- amorphous In-Ga oxide (In:Ga = 1:2), Ga atom (with a share of the trapped electrons; neighbours O at 1.84, 1.92 and 1.99 Å; nearest metal In at 2.58 Å; 4.33 Å from the defect) at interstitial H (charge -1; as a hydroxyl; nearest metals Ga at 2.4 Å, In at 2.7 Å, Ga at 2.8 Å, Ga at 3.1 Å and Ga at 3.2 Å): LAK on r2SCAN geometries (remark: such values missed their lab check; a learned potential made the glass; metals trap two of the electrons, and in HSE06 such forms are almost never as stable as charge +1; includes a lasting rearrangement of the glass; the sign means little, as η is near 1) ⁷¹Ga QCC (C_Q) 28.3 MHz, EFG asymmetry parameter η 0.91
- amorphous gallium zinc oxide with an atomic Ga:Zn ratio of 2:1, Ga atom (bonded to 4 O; 2.55 Å from the defect) at interstitial H (charge +1; as a hydroxyl; nearest metals Ga at 2.3 Å, Zn at 2.4 Å, Ga at 2.5 Å, Ga at 2.5 Å and Zn at 2.6 Å): r2SCAN (remark: such values missed their lab check; a learned potential made the glass) ⁷¹Ga QCC (C_Q) 12.7 MHz, EFG asymmetry parameter η 0.70
- amorphous 1:4:1 indium-gallium-zinc oxide, Ga atom (bonded to 4 O; 2.80 Å from the defect) at an O vacancy (charge 0; the missing O was bonded to 1 In, 2 Ga and 1 Zn; nearest metals Ga at 1.5 Å, Zn at 1.8 Å, In at 2.3 Å, Ga at 2.8 Å and Zn at 3.1 Å): HSE06 on r2SCAN geometries (remark: such values missed their lab check; a learned potential made the glass; the sign means little, as η is near 1) ⁷¹Ga QCC (C_Q) 14.7 MHz
- amorphous In-Ga oxide (In:Ga = 1:5), Ga atom (bonded to 4 O at 1.87 to 1.99 Å), defect-free, quenched sample 3: LAK on r2SCAN geometries (remark: such values missed their lab check; a learned potential made the glass) ⁷¹Ga QCC (C_Q) 30.6 MHz
- amorphous gallium zinc oxide with an atomic Ga:Zn ratio of 5:1, Ga atom (bonded to 5 O; 3.21 Å from the defect) at an O vacancy (charge 0; the missing O was bonded to 2 Ga and 1 Zn; nearest metals Zn at 1.6 Å, Ga at 1.7 Å, Ga at 1.7 Å, Ga at 3.2 Å and Ga at 3.7 Å): LAK on r2SCAN geometries (remark: such values missed their lab check; a learned potential made the glass) ⁷¹Ga QCC (C_Q) 8.7 MHz